DFT results

LAK on r2SCAN geometries run on amorphous In-Ga-Zn oxide (In:Ga:Zn = 1:1:2), H atom (neighbours Zn at 1.64 Å (which has 3 O), Ga at 2.02 Å (4 O); nearest O at 2.39 and 2.65 Å) at an O vacancy holding one H (charge -1; as H on metal; the missing O was bonded to 1 In, 1 Ga and 2 Zn; nearest metals In at 1.7 Å, In at 2.1 Å, Zn at 2.2 Å, Ga at 2.7 Å and Zn at 3.2 Å) (remark: such values missed their lab check, which had only other elements; a learned potential made the glass; metals trap two of the electrons, and in HSE06 such forms are almost never as stable as charge +1; includes a lasting rearrangement of the glass) finished: NQCC C_Q for ²H = 0.059 MHz, electric-field-gradient (EFG) asymmetry η = 0.23
rev-vdW-DF2//r2SCAN+rVV10 run on hydrogen-covered GaN(0001), reaction SiH2(g) + H* → SiH3* (insertion in a surface bond) at a surface Ga atom, 0.75 ML H coverage, 1.05 nm² surface cell (remark: not checked against measurements; a structure isn't fully relaxed) finished: reactant adsorption energy (negative if bound) = -1.74 eV, reaction energy from separated reactants to product = -2.72 eV